* hydroxylated m-HfO2(-111) with terminal and bridging OH coverages of 2.3 and 2.3 nm⁻², surface Hf atom (bonded to 6 O, and to F of the adsorbate; 1.6 Å below the adsorbate-free surface's top heavy atom; one of 2 alike) beside intact adsorbed BF3, coverage 0.76 per nm²: r²SCAN ΔSCF on r²SCAN+rVV10 geometries (remark: its lab check passed, but had no case like this; less sure for a transition metal in a compound) Hf 4f7/2 core-level shift with respect to the substrate line 0.41 eV, Hf 4f7/2 CLS in the initial-state approximation, relative to the substrate peak 0.23 eV, core-hole screening contribution to the Hf 4f7/2 BE shift relative to the substrate signal 0.18 eV